DFT results

Compound; Symmetry; System; Functional; ⁶⁹Ga quadrupole coupling constant [MHz]; Voronoi spin population of the atom [electrons]
wurtzite GaN; P63mc; N on Ga's site, charge +3, spin 1/2, about Cs symmetry, nucleus: Ga with 4 N at 1.94 to 1.96 Å, 3.49 Å from the atom with the most spin; DD-PBE0 on HSE06 geometries; 4.13; -0.002